Simulation summary

Within GGA-PBE, a neutral Ru vacancy (site 1 of 2) in WMoRu6 [P-6m2] (24-atom cell) is found to have a mean outward relaxation of the nearest neighbours around the defect of -0.013 Å and a greatest distance moved by any host atom of 0.045 Å.
The neutral point defect V_Na in H1 Na2 [No. 164] (27-atom supercell) was studied in r²SCAN, where its mean outward relaxation of the nearest neighbours around the defect equals 0.210 Å and its greatest distance moved by any host atom equals 0.211 Å.